Computed values

Lu<sub>3</sub>PdNi<sub>2</sub> (space group P4/mmm, no. 123) (-2% biaxial strain in the (100) plane) was studied in HSE06, where its cell volume per atom equals 18.3 Å³/atom. HfGaS<sub>2</sub> (space group R-3m, no. 166) was studied in MS1, where its E<sub>form</sub> equals -1.02 eV atom⁻¹. Within SevenNet-l3i5 (machine-learned potential), B<sub>6</sub>P<sub>2</sub>AsSb<sub>3</sub> (space group P3m1, no. 156) is found to have a lowest ω<sub>opt</sub>(Γ) (< 0 if imaginary) of 57.02 cm^-1. MoPtCo<sub>6</sub> (space group P4/mmm, no. 123) was studied in PBEsol+SOC, where its computed band gap E<sub>g</sub> equals 0.00 eV.